Calculated properties

* ErScNi (Pmc2<sub>1</sub>), hydrogen at an interstitial site (H<sub>i</sub>): r²SCAN (remark: 4f moments left out) E<sub>b</sub> of one added H atom 0.88 eV, volume occupied by a single inserted H atom 1.5 Å3, change in the cell's net magnetic moment due to a single hydrogen interstitial 0.00 μ_B